formula; space group; functional; ε∞ (IPA); V-number; polarization anisotropy of the absorption onset [eV]; calculated absorption onset offset E_onset − Eg [eV]
Li2CaTe2; P-3m1; an independent-particle absorption spectrum (r²SCAN, shifted to HSE06's gap); 5.33; 12.1; 0.00; 0.76